Computed values

In₂Al₂PAs₃ [Pmm2] was studied in GGA-PBEsol, where its volume equals 24.7 Å³/atom.